Computed values

1. gaseous GaH: ωB97M-V//PBE0-D3(BJ) ground-state multiplicity 1
2. gaseous Mo(OEt)4: ωB97M-V//PBE0-D3(BJ) ground-state multiplicity 3
3. gaseous Hf(CH3NCH2)(N(CH3)2)3: ωB97M-V//ωB97X-D3(BJ) spin multiplicity of the ground state 2
4. gaseous Fe(C2H4)(CO)3, name: tricarbonyl(ethylene)iron: ωB97M-V//ωB97X-D3(BJ) (remark: a ground state's spin is unsure) ground-state spin multiplicity (2S + 1) 3
5. gaseous CoCl2(OH2)⁺, cation of: aquadichlorocobalt: ωB97M-V//ωB97X-D3(BJ) ground-state spin multiplicity (2S + 1) 5
6. gaseous Ge(hfac)2, hfac: hexafluoroacetylacetonato: ωB97M-V//PBE0-D3(BJ) ground-state multiplicity 1
7. gaseous AgCp⁺, cation of: (cyclopentadienyl)silver: ωB97M-V//ωB97X-D3(BJ) ground-state spin multiplicity (2S + 1) 2
8. gaseous TaF(OH)⁺, cation of: fluoro(hydroxo)tantalum: ωB97M-V//ωB97X-D3(BJ) ground-state spin multiplicity (2S + 1) 3